DFT results

We ran r2SCAN+rVV10 on the reaction Ca-O + NH3 → Ca-NH2 + H-O of one molecule with one Ca-O bond in amorphous phase of CaMgSi2O6 (at one 2.41 Å bond picked as typical, with the attacked Ca bonded to 7 O, and the leaving O to 1 Si and 3 Ca at angles of 98°, 101° and 161° to the bond) (remark: this method missed its lab check on reaction energies; a learned potential made the glass; other bonds change too; the search is unsure in glasses with a metal; the attacked bond doesn't fully break; includes a lasting rearrangement of the glass) and found that its energy change on reaction, starting from the free gas and the gas-free glass (negative when favoured) is 1.31 eV.